Calculated properties

According to r2SCAN+rVV10, the reaction Si-H* + Hf(MeCp)2Me(OMe) → Si-Hf(MeCp)2(OMe)* + CH4 (ligand exchange on a hydrogen-ended surface) on Si(100)-2×1 with both atoms of every dimer capped by a single H (A = 1.18 nm² per surface cell) has a zero-point energy correction to the activation energy from the adsorbed state of -0.06 eV, a difference in zero-point energy between the transition state and the separated reactants of -0.05 eV, a ZPE correction to the adsorption energy of the unreacted adsorbed state of 0.01 eV and a ZPE(separated products) − ZPE(separated reactants) of 0.05 eV.